Calculated properties

With B3LYP-D4/C-PCM, we obtain for the aqueous cleavage of the Si-O bond of SiF3-OSi(OH)3 (a cluster model of SiO2) by HF2⁻ (3 further explicit waters, etchant at 1 mol/L, associative path) (remark: this method missed its lab check) a free-energy increase ΔG at 25 °C between the two states identified by ωB97M-V as setting the barrier of 33.8 kJ mol⁻¹.

Calculations on the aqueous cleavage of the Si-O bond of Si(OH)3-OSiH3 (a cluster model of SiO2) by HF (4 further explicit waters, etchant at 1 mol/L, associative path) with B3LYP-D4/C-PCM (remark: this method missed its lab check) yield a free-energy increase ΔG at 25 °C between the two states identified by ωB97M-V as setting the barrier of 59.8 kJ mol⁻¹.

Calculations on the aqueous cleavage of the Si-N bond of Si(NH2)3-N(SiH3)2 (a cluster model of silicon nitride) by HF (3 further explicit waters, etchant at 1 mol/L, associative path) with B3LYP-D4/C-PCM (remark: this method missed its lab check; probably overstates the barrier, as another protonated group would leave first; ωB97M-V's Si-N barriers are far below those from measured etch rates) yield a free-energy increase ΔG at 25 °C between the two states identified by ωB97M-V as setting the barrier of 91.6 kJ mol⁻¹.

Calculations on the rupture of the Si–O bond of Si(OH)$_3$-OB(OH)$_2$ (a molecular model of borosilicate glass) by the OH⁻ anion in water (1 M etchant, 3 more waters treated explicitly, associative channel) with B3LYP-D4/C-PCM (remark: this method missed its lab check) yield a free-energy increase ΔG at 25 °C between the two states identified by ωB97M-V as setting the barrier of 72.5 kJ mol⁻¹.

Calculations on the aqueous cleavage of the Si-Ge bond of SiF3-GeH3 (a cluster model of SiGe) by HF2⁻ (3 further explicit waters, etchant at 1 mol/L, associative path) with B3LYP-D4/C-PCM (remark: this method missed its lab check; ωB97M-V's barriers for Ge and SiGe are far above those from measured etch rates) yield a free-energy increase ΔG at 25 °C between the two states identified by ωB97M-V as setting the barrier of 55.5 kJ mol⁻¹.

With B3LYP-D4/C-PCM, we obtain for the aqueous cleavage of the Si-N bond of Si(OH)3-NHSiH3 (a cluster model of silicon nitride) by two HF (3 further explicit waters, etchant at 1 mol/L, its parts already together, associative path) (remark: this method missed its lab check; ωB97M-V's Si-N barriers are far below those from measured etch rates) a free-energy increase ΔG at 25 °C between the two states identified by ωB97M-V as setting the barrier of 38.7 kJ mol⁻¹.

With B3LYP-D4/C-PCM, we obtain for the Ga-O bond-breaking reaction in wet etching of Ga silicate by aqueous HCl (cluster model Ga(OH)$_2$(H$_2$O)-OSi(OH)$_3$) (explicit solvation by 3 extra waters, 1 molar etchant in preassociated form, bond from metal to entering group formed first) (remark: this method missed its lab check; the metal has fewer neighbors than in many solids, so may react far more easily than its film; the metal may hold too few waters; ωB97M-V's barriers on metals are below measured ones; forms with a further bridge, which can be much lower, were left out) a free-energy increase ΔG at 25 °C between the two states identified by ωB97M-V as setting the barrier of 39.9 kJ mol⁻¹.

With B3LYP-D4/C-PCM, we obtain for the aqueous cleavage of the Si-O bond of SiF3-OSi(CH3)3 (a cluster model of a silylated oxide or low-k film) by acid hydrolysis with H3O⁺ (3 further explicit waters, etchant at 1 mol/L, associative path) (remark: this method missed its lab check) a free-energy increase ΔG at 25 °C between the two states identified by ωB97M-V as setting the barrier of 75.2 kJ mol⁻¹.

Calculations on the aqueous cleavage of the Si-Si bond of SiF-Si under the dimer of a nine-atom cage cut from Si(100) and capped with H (a cluster model of silicon) by OH⁻ (3 further explicit waters, etchant at 1 mol/L, associative path) with B3LYP-D4/C-PCM (remark: this method missed its lab check) yield a free-energy increase ΔG at 25 °C between the two states identified by ωB97M-V as setting the barrier of 44.1 kJ mol⁻¹.

With B3LYP-D4/C-PCM, we obtain for the aqueous cleavage of the Si-O bond of SiH3-OH by H3PO4 (3 further explicit waters, etchant at 1 mol/L, associative path) (remark: this method missed its lab check) a free-energy increase ΔG at 25 °C between the two states identified by ωB97M-V as setting the barrier of 65.6 kJ mol⁻¹.

Calculations on the reaction of the TiO$_2$ model cluster Ti(OH)$_3$-OTi(OH)$_3$ with two molecules of HF in water that breaks the Ti–O bond (explicit solvation by 3 extra waters, 1 molar etchant in preassociated form, bond from metal to entering group formed first) with B3LYP-D4/C-PCM (remark: this method missed its lab check; the metal has fewer neighbors than in many solids, so may react far more easily than its film; the metal may hold too few waters; ωB97M-V's barriers on metals are below measured ones; forms with a further bridge, which can be much lower, were left out) yield a free-energy increase ΔG at 25 °C between the two states identified by ωB97M-V as setting the barrier of 34.1 kJ mol⁻¹.

With B3LYP-D4/C-PCM, we obtain for the aqueous cleavage of the Si-N bond of Si(OH)3-N(SiH3)2 (a cluster model of silicon nitride) by HF with HCl (3 further explicit waters, etchant at 1 mol/L, its parts already together, associative path) (remark: this method missed its lab check; ωB97M-V's Si-N barriers are far below those from measured etch rates) a free-energy increase ΔG at 25 °C between the two states identified by ωB97M-V as setting the barrier of 55.4 kJ mol⁻¹.